DFT results

When Cs2UW3O12 (P2/m) is calculated with r2SCAN+U, the states at the Fermi level per eV per atom of its element (U 6d) is 0.011, the states at the Fermi level per eV per atom of its element (U 5f) is 0.40, the states at the Fermi level per eV per atom of its element (W 5d) is 0.23 and the states at the Fermi level per eV per atom of its element (O 2p) is 0.015.
We ran DFT-r2SCAN on Ca2Pd4Ga3Al (P-4m2) and found that its states at the Fermi level per eV per atom of its element (Ca 3d) is 0.43, its states at the Fermi level per eV per atom of its element (Pd 4d) is 0.24, its states at the Fermi level per eV per atom of its element (Ga 4s) is 0.069, its states at the Fermi level per eV per atom of its element (Ga 4p) is 0.60 and its states at the Fermi level per eV per atom of its element (Al 3p) is 0.62.
When AcPd4Al (Cmmm) is calculated with DFT-r2SCAN, the states at the Fermi level per eV per atom of its element (Ac 6d) is 0.29, the states at the Fermi level per eV per atom of its element (Ac 5f) is 0.062, the states at the Fermi level per eV per atom of its element (Pd 4d) is 0.11 and the states at the Fermi level per eV per atom of its element (Al 3p) is 0.36.
When SrCuGa4 (Cmcm) is calculated with DFT-r2SCAN, the states at the Fermi level per eV per atom of its element (Sr 4d) is 0.27, the states at the Fermi level per eV per atom of its element (Cu 3d) is 0.082, the states at the Fermi level per eV per atom of its element (Ga 4s) is 0.073 and the states at the Fermi level per eV per atom of its element (Ga 4p) is 0.23.